When the band of the Si-O stretch of OH bonded to Si (mixed with the motion of the slab's own bonds; the 3rd highest in wavenumber of 3 such; one mode per cell) at the reacting site after the step O-H* + HfCl4 → O-HfCl3* + HCl on a-SiO2 with 4.1 surface OH sites per nm² (1.5 nm² cell) is calculated with r2SCAN+rVV10 (remark: not checked against measurements; one small patch, and a learned potential made the glass; the product may have lower forms), the integrated IR absorption intensity per cell, polarised along the surface normal is 1.9 km/mol. We ran DFT (PBEsol) on the band of the In-O stretch of OH bonded to Ga and In (mixed with the Ga-O stretch of OH bonded to Ga and In; one mode per cell) at the reacting site before the step O-H* + O-AlMe2* → (O)2AlMe* + CH4 (earlier: AlMe3 monomer binds at O-H and loses Me as CH4) on a-InGaZnO4 with 6.9 surface OH sites per nm² (1.2 nm² cell) (remark: not checked against measurements; one small patch, and a learned potential made the glass; less sure, as it couples to atoms that were held; rough, from few k-points) and found that its absolute IR intensity A per cell (E ∥ surface, both directions summed) is 190 km/mol. When the band of the symmetric C-H stretch of CH3 bonded to Ga (one mode per cell) at the reacting site after the step GaMe3 → GaMe2* + Me* on clean Mo(110) (1.1 nm² cell) is calculated with DFT (PBEsol) (remark: not checked against measurements; the product may have lower forms), the integrated IR absorption intensity per cell, polarised along the surface normal is 6.7 km/mol. We ran rev-vdW-DF2 on the band of the in-plane vibration of H bonded to three Ru (the lower in wavenumber of 2 such; one mode per cell) at the reacting site after the step NMe2* → MeN=CH2* + H* (earlier: NMe2 is adsorbed alone) on bare Ru(0001) (1.0 nm² cell) (remark: not checked against measurements; the product may have lower forms) and found that its integrated IR absorption intensity per cell, polarised along the surface normal is 0.0 km/mol. When the band of the antisymmetric Si-Cl stretch of Cl bonded to Si (2 modes per cell) at the reacting site after the step SiCl4(g) → SiCl3* + Cl* (at two bonded surface atoms (bare Si and bare Si)) on H-terminated Si(110) (apart from the reaction site) (1.3 nm² cell) is calculated with DFT (PBEsol) (remark: not checked against measurements; the product may have lower forms), the integrated IR absorption intensity per cell, polarised along the surface normal is 0.0 km/mol. When the band of the antisymmetric Hf-O stretch of O bonded to two Al and Hf (mixed with the skeletal bend at Al bonded to six O; the higher in wavenumber of 2 such; one mode per cell) at the reacting site after the step O-H* + (O)2HfCl2* → (O)3HfCl* + HCl (earlier: HfCl4 binds at O-H and loses Cl as HCl, then the grafted group loses Cl as HCl to another O-H) on hydroxylated α-Al2O3(0001) with a bridging OH density of 15.3 nm⁻² (1.4 nm² cell) is calculated with r2SCAN+rVV10 (remark: not checked against measurements; the product may have lower forms; less sure, as it couples to atoms that were held), the integrated IR absorption intensity per cell, polarised along the surface normal is 16 km/mol. We ran r2SCAN+rVV10 on the band of the antisymmetric Ir-C stretch of CH2 bonded to two Ir (one mode per cell) at the reacting site after the step Me* → CH2* + H* (earlier: Me is adsorbed alone) on clean Ir(111) (1.0 nm² cell) (remark: not checked against measurements; other bonds also changed, which the equation doesn't show; the product may have lower forms) and found that its integrated IR absorption intensity per cell, polarised along the surface normal is 0.0 km/mol. When the band of the C-O stretch of CO bonded to Mo (the highest in wavenumber of 3 such; one mode per cell) at the reacting site after the step Mo(CO)6 → Mo(CO)5* + CO* on clean W(110) (1.1 nm² cell) is calculated with rev-vdW-DF2 (remark: not checked against measurements; the product may have lower forms), the integrated IR absorption intensity per cell, polarised along the surface normal is 600 km/mol.